Calculated properties

DFT (r2SCAN) predicts that Ti on Si's site at the C core of the Frank partial of vacancy type in SiC [No. 186] (4H, 1/4[0001] Burgers vector, ⟨11-20⟩ line, (0001) fault, lowest core configuration found, one defect per 12.3 Å of dislocation line) (remark: this method missed its lab check in Si) has a segregation energy to the dislocation for charge state 0, sign chosen so that positive means attraction of 1.79 eV. HSE06 on r²SCAN geometries predicts that interstitial Cu at the As core of the 90° Shockley partial in GaAs [F-43m] (Burgers vector 1/6⟨112⟩, line along ⟨110⟩, glide plane (111), core structure: glide set, with the double-period reconstruction, one defect per 16.0 Å of line) (remark: the same calculation in r2SCAN missed its lab check in Si; includes the potential of a charged line, which depends on the cell) has a segregation energy to the dislocation with E_F at VBM + 0.25 eV, sign chosen so that positive means attraction of 0.08 eV and a segregation energy to the dislocation with E_F at VBM + 1.11 eV, sign chosen so that positive means attraction of 2.38 eV. HSE06 on r²SCAN geometries gives platinum on the germanium site at the undissociated screw dislocation in Ge [No. 227] (Burgers vector 1/2⟨110⟩, line along ⟨110⟩, core structure: glide set, reconstructed with a double period, one defect per 16.1 Å of line) (remark: the same calculation in r2SCAN missed its lab check in Si; an electronic state is unsure) a segregation energy to the dislocation with E_F at VBM + 0.17 eV, sign chosen so that positive means attraction of 1.38 eV and a segregation energy to the dislocation with E_F at VBM + 0.42 eV, sign chosen so that positive means attraction of 1.38 eV. DFT (r2SCAN) predicts that B interstitial at the perfect 60° dislocation in Si [No. 227] (Burgers vector 1/2⟨110⟩, line along ⟨110⟩, glide plane (111), core structure: glide set, with a 5/7 ring and its core atoms paired along the line, one defect per 15.4 Å of line) (remark: this method missed its lab check; the clean dislocation would itself be charged) has an E_b to the dislocation (E_b > 0 attractive), E_F at midgap, q_core = -1, q_bulk = +1 of 2.30 eV. r²SCAN on PBEsol geometries gives interstitial H at the 1/2⟨111⟩ 71° mixed dislocation in Mo [Im-3m] (Burgers vector 1/2⟨111⟩, line along ⟨111⟩, glide plane (110), one defect per 8.1 Å of line) (remark: this method missed its lab check in other metals) a binding energy to the dislocation (positive = attractive) of 0.71 eV. RPBE on PBEsol geometries predicts that S on Ir's site at the 1/2⟨110⟩ 60° dislocation in Ir [Fm-3m] (Burgers vector 1/2⟨110⟩, line along ⟨110⟩, glide plane (111), one defect per 8.1 Å of line) (remark: the same calculation in r2SCAN missed its lab check in other metals) has a binding energy to the dislocation (positive = attractive) of 1.31 eV. DFT (r2SCAN) predicts that beryllium on the gallium site at the undissociated screw dislocation in GaP [No. 216] (Burgers vector 1/2⟨110⟩, line along ⟨110⟩, core structure: glide set, reconstructed with a double period, one defect per 15.4 Å of line) (remark: this method missed its lab check in Si) has a segregation energy to the dislocation for charge state -1, sign chosen so that positive means attraction of 0.10 eV. RPBE on PBEsol geometries predicts that Hf substituting for Ru at an ⟨a⟩-type edge dislocation on the prismatic plane in Ru [No. 194] (dislocation with 1/3⟨11-20⟩ Burgers vector on the (1-100) slip plane, line sense along [0001], supercell length 8.5 Å per defect along the line) (remark: the same calculation in r2SCAN missed its lab check in other metals) has a binding energy to the dislocation (positive = attractive) of 2.04 eV. dielectric-dependent r²SCAN hybrid on r²SCAN geometries predicts that Mg_i at the threading screw dislocation (b = c) in GaN [No. 186] (Burgers vector b = [0001], ξ ∥ [0001], most stable core structure found, defect spacing of 10.4 Å along the dislocation line) (remark: the same calculation in r2SCAN missed its lab check in Si; the core shifts or is rebuilt, so it depends on the defects' spacing) has an E_b to the dislocation (E_b > 0 attractive), E_F at midgap, q_core = 0, q_bulk = +2 of 2.56 eV. r²SCAN on PBEsol geometries gives substitutional Ru on the Ta site at the 1/2⟨111⟩ edge dislocation in Ta [No. 229] (b = 1/2⟨111⟩, line direction ⟨112⟩, slip plane (110), defect spacing of 8.0 Å along the line) (remark: this method missed its lab check) a binding energy to the dislocation (positive = attractive) of 0.24 eV. DFT (r2SCAN) gives Si substituting for Al at a c-type threading screw dislocation (TSD) in AlN [No. 186] (Burgers vector b = [0001], ξ ∥ [0001], most stable core structure found, defect spacing of 10.0 Å along the dislocation line) (remark: this method missed its lab check in Si) a segregation energy to the dislocation with E_F at VBM + 1.18 eV, sign chosen so that positive means attraction of 0.73 eV and a segregation energy to the dislocation with E_F at VBM + 3.33 eV, sign chosen so that positive means attraction of 1.94 eV. r²SCAN on PBEsol geometries predicts that interstitial helium atom at the 1/2⟨111⟩ edge dislocation in W [No. 229] (b = 1/2⟨111⟩, line direction ⟨112⟩, slip plane (110), defect spacing of 7.7 Å along the line) (remark: this method missed its lab check) has a binding energy to the dislocation (positive = attractive) of 3.16 eV.